Simulation summary

Calculations on Sb substituting for vanadium (Sb$_\text{V}$) (4-fold site) in Sc$_2$VO$_5$ (I$\bar{4}$) (1 of 5 replaced) with PBEsol yield a density of states within about 0.4 eV of the Fermi level of 0.270 states/eV per atom and a spin polarisation near the Fermi level of 78.42 %.
Calculations on neutral antisite Zr on the Ag sublattice (ZrAg) in Zr$_5$Ag (P4/mmm) (calculated in a cell of 24 atoms) with mBEEF yield a density of states within about 0.4 eV of the Fermi level of 1.225 states/eV per atom.